Simulation summary

| compound | space group | case | observed | functional | remark | bulk resistivity at room temperature [μΩ·cm] |
|---|---|---|---|---|---|---|
| NbTi2Ru | P4/mmm | - | - | DFT (PBEsol) | - | 27.5 |
| orthorhombic W3VC4 | Pmm2, #25 | - | - | r2SCAN meta-GGA | - | 26.8 |
| Mg6GaAl | P4/mmm | - | - | DFT (PBEsol) | - | 7.0 |
| SrMgZnGa2 | I-4m2 | - | - | DFT (PBEsol) | - | 13.5 |
| BaAuSi3 | I4mm | - | - | r2SCAN meta-GGA | - | 18.9 |
| rhombohedral Sr2Ir3Ag | R-3m, #166 | - | - | DFT (PBEsol) | doubtful | 144.3 |
| Ti3In | I4/mmm | - | - | r2SCAN meta-GGA | - | 37.5 |
| hexagonal BaLaZn4 | P6/mmm, #191 | - | - | r2SCAN meta-GGA | doubtful | 126.3 |
| tetragonal CaRhGa3 | I4mm, #107 | - | - | DFT (PBEsol) | - | 28.7 |
| Zr3TaNi2 | Fmm2 | - | - | DFT (PBEsol) | - | 47.1 |
| hcp hafnium | P6_3/mmc, #194 | +1% equibiaxial strain in (10-10), other strain components zero | unstrained Hf (hcp, P63/mmc): resistivity = 35.1 μΩ cm (293 K) | DFT (PBEsol) | - | 31.1 |
| Zr2MgIn | Cmmm | - | - | DFT (PBEsol) | - | 20.2 |
| hexagonal MoCoSi | P-62m, #189 | using the TiCoSi cell parameters | - | DFT (PBEsol) | doubtful | 143.6 |
| cubic HfVW2 | F-43m, #216 | - | - | DFT (PBEsol) | - | 12.0 |
| orthorhombic HfZrC | Pmn2_1, #31 | - | - | r2SCAN meta-GGA | - | 30.1 |
| trigonal Pt3Au2 | P-3m1, #164 | - | - | r2SCAN meta-GGA | - | 11.3 |
| tetragonal Mg2TiSn | P4/mmm, #123 | - | - | r2SCAN meta-GGA | - | 17.7 |
| orthorhombic ordered Nb0.5Ta0.5 | Cmmm, #65 | using the NbMo cell parameters | unstrained Nb0.5Ta0.5 (alloy, Im-3m): resistivity = 16.66 μΩ cm (300 K, drawn wire) | DFT (PBEsol) | - | 11.9 |
| hexagonal Nb3Mo3Ge2Si | P-62m, #189 | - | - | r2SCAN meta-GGA | - | 67.3 |
| WCuAl | Imma | on the lattice of TaCuAl | - | DFT (PBEsol) | - | 43.9 |
| tetragonal Sc2HfAg | P4/mmm, #123 | - | - | DFT (PBEsol) | - | 30.8 |
| orthorhombic Ti5Ge | Cmmm, #65 | - | - | DFT (PBEsol) | - | 82.4 |
| tetragonal SrCa2Cd | P4mm, #99 | - | - | DFT (PBEsol) | - | 25.0 |
| Cu3Zn | P-6m2 | - | - | r2SCAN meta-GGA | - | 3.7 |